First-principles data

| Compound | Symmetry | Functional | Result |
|---|---|---|---|
| RaSbO3 | Fm-3m | r2SCAN | total magnetic moment per atom 0.00 Bohr magnetons per atom |
| ScBiBa2O6 | Fm-3m, cubic | HSE06 | calculated smallest valence-to-conduction band separation at the same k-point 3.49 eV |